Ag5Pb2O6 in No. 8 by DFT-r2SCAN => computed band-gap energy 0.00 eV [expt.: Ag5Pb2O6 (P-31m): band gap = 0 eV (a metal, no gap)]
Na2NiInF7 in Pnma by r2SCAN+U => net magnetic moment μ 0.00 μB per atom [expt.: Na2NiInF7 (Imma): saturation moment per atom = 0.00245 μB (spontaneous moment, extrapolated to 0 K, magnetisation)]
Mg2HfTiO6 in No. 146 by r2SCANh => E_form -3.32 eV/atom
RuTcBr2Cl4 in C2/m by r2SCAN+rVV10 => maximum local magnetic moment 1.79 μB, net magnetization 0.00 T, energetic preference for ferromagnetism over the lowest-lying alternative ordering -72 meV per magnetic atom
MgBeB in No. 216 by DFT-PBE => net magnetic moment μ 0.00 μB per atom
LiMgAlO3 in C2/m by DFT-r2SCAN => E_form -2.95 eV/atom
Lu2HfO5 in No. 15 by DFT-HSE06 => computed band-gap energy 6.24 eV
Sr2NiH5 in Pmn21 by DFT-r2SCAN => largest altermagnetic splitting between spin-up and spin-down bands 0.26 eV, avg. altermagnetic splitting ΔE_avg 0.056 eV, energy of the lowest non-altermagnetic order relative to the lowest altermagnetic order 0.9 meV per magnetic atom